| Crystal | Space group | System | experiment | Functional | Remark | Result |
|---|---|---|---|---|---|---|
| Au2CuInSn4 | P2/m | - | - | r2SCAN | - | density of states N(E) averaged over approximately E_F ± 0.2 eV 0.401 states/eV per atom |
| Pb2Si3C4Ge | P3m1 | - | - | LAK | - | density of states N(E) averaged over approximately E_F ± 0.2 eV 0.145 states/eV per atom |
| β-WP2 | - | +2.4% uniaxial strain along [100] | - | LDA | - | density of states N(E) averaged over approximately E_F ± 0.2 eV 0.193 states/eV per atom; strain-induced change in total energy 7.297 meV/atom; applied uniaxial stress (σ > 0 for tension) 6.876 GPa |
| FeCoNi2 | Pmm2 | -1% uniaxial strain along [001] | - | PBE | - | density of states N(E) averaged over approximately E_F ± 0.2 eV 1.018 states/eV per atom; average electron speed at the Fermi level 2.653 10⁵ m/s; degree of spin polarisation around E_F -70.11 %; maximum atom-resolved spin moment 2.770 μ_B; strain-induced change in total energy 0.857 meV/atom; applied uniaxial stress (σ > 0 for tension) -2.374 GPa |
| Ta2W3N5 | P-6m2 | - | - | LDA | - | density of states N(E) averaged over approximately E_F ± 0.2 eV 0.353 states/eV per atom |
| CaRhO3 | Cmcm | - | - | LAK | - | density of states N(E) averaged over approximately E_F ± 0.2 eV 0.268 states/eV per atom; degree of spin polarisation around E_F -99.56 %; maximum atom-resolved spin moment 0.582 μ_B |
| HfVO4 | Cmmm | - | - | PW91 | - | density of states N(E) averaged over approximately E_F ± 0.2 eV 0.500 states/eV per atom; degree of spin polarisation around E_F 99.99 %; maximum atom-resolved spin moment 0.909 μ_B |
| TiNb2MoN4 | P-3m1 | -1.5% biaxial strain in the (0001) plane | - | PBE | - | density of states N(E) averaged over approximately E_F ± 0.2 eV 0.373 states/eV per atom |
| ZrWC2 | P-6m2 | +1% biaxial strain in the (0001) plane | - | PBEsol | - | density of states N(E) averaged over approximately E_F ± 0.2 eV 0.643 states/eV per atom; average electron speed at the Fermi level 3.024 10⁵ m/s; strain-induced change in total energy 4.251 meV/atom; mean in-plane stress σ_∥ (positive = tensile) 5.784 GPa |
| Hf2S | P63/mmc | +1.5% biaxial strain in the (11-20) plane | - | LDA | - | density of states N(E) averaged over approximately E_F ± 0.2 eV 0.435 states/eV per atom; strain-induced change in total energy 7.115 meV/atom; mean in-plane stress σ_∥ (positive = tensile) 4.210 GPa |
| L12 Ni3Fe | Pm-3m | - | ordered moment 3 μB (for Fe, ordered alloy, approximate value, neutron scattering) | LDA (VWN) | - | density of states N(E) averaged over approximately E_F ± 0.2 eV 0.791 states/eV per atom; degree of spin polarisation around E_F -59.97 %; maximum atom-resolved spin moment 2.850 μ_B |
| NbPtSe2Te2 | Pm | - | - | r²SCAN+D3(BJ) | - | density of states N(E) averaged over approximately E_F ± 0.2 eV 0.590 states/eV per atom |
| KNi2PBr | I4mm | at 4 GPa | - | TPSS | - | density of states N(E) averaged over approximately E_F ± 0.2 eV 0.656 states/eV per atom |
| ordered CoGa0.5Al0.5 | P4/mmm | +2% uniaxial strain along [110] | - | LDA | - | density of states N(E) averaged over approximately E_F ± 0.2 eV 0.535 states/eV per atom; average electron speed at the Fermi level 2.546 10⁵ m/s |
| Mn2P2S3Te3 | - | two-dimensional structure | - | PBEsol | - | density of states N(E) averaged over approximately E_F ± 0.2 eV 0.381 states/eV per atom; degree of spin polarisation around E_F 47.63 %; maximum atom-resolved spin moment 3.780 μ_B |
| Ag3In3Sn2 | Pmm2 | at 4 GPa | - | LDA | - | density of states N(E) averaged over approximately E_F ± 0.2 eV 0.342 states/eV per atom |
| KSnS2 | R-3m | +2% uniaxial strain along [0001] | - | PBEsol | - | density of states N(E) averaged over approximately E_F ± 0.2 eV 0.719 states/eV per atom; average electron speed at the Fermi level 2.567 10⁵ m/s; strain-induced change in total energy 1.576 meV/atom; applied uniaxial stress (σ > 0 for tension) 1.072 GPa |
| ordered Sn0.3Ge0.3Si0.4 | Imm2 | +1.5% biaxial strain in the (001) plane | - | PBE | - | density of states N(E) averaged over approximately E_F ± 0.2 eV 0.081 states/eV per atom; strain-induced change in total energy 3.443 meV/atom; mean in-plane stress σ_∥ (positive = tensile) 1.491 GPa |
| MoCo | P-6m2 | on the lattice of MoRu | - | PBE | - | density of states N(E) averaged over approximately E_F ± 0.2 eV 1.229 states/eV per atom; average electron speed at the Fermi level 3.310 10⁵ m/s; degree of spin polarisation around E_F -15.55 %; maximum atom-resolved spin moment 1.121 μ_B |
| B2 NiSi | Pm-3m | - | - | PBEsol | - | density of states N(E) averaged over approximately E_F ± 0.2 eV 0.319 states/eV per atom; average electron speed at the Fermi level 6.869 10⁵ m/s |
| HfTi2V2N5 | Immm | +4.5% shear strain between [100] and [001] | - | PBE | - | density of states N(E) averaged over approximately E_F ± 0.2 eV 0.615 states/eV per atom |
| TaVS5 | Pm | at 7.5 GPa | - | PBE | doubtful: it relaxed to a cell whose proportions differ from the given one's by over 8% | density of states N(E) averaged over approximately E_F ± 0.2 eV 0.376 states/eV per atom |
| ordered Zr0.5Ti0.5Ge | Amm2 | +1.5% uniaxial strain along [100] | - | PBE | - | density of states N(E) averaged over approximately E_F ± 0.2 eV 0.489 states/eV per atom; strain-induced change in total energy 1.235 meV/atom; applied uniaxial stress (σ > 0 for tension) 1.508 GPa |
| CaMn2Se3 | P-3m1 | - | - | LDA | not the ground state | density of states N(E) averaged over approximately E_F ± 0.2 eV 0.512 states/eV per atom; degree of spin polarisation around E_F 27.17 %; maximum atom-resolved spin moment 4.163 μ_B |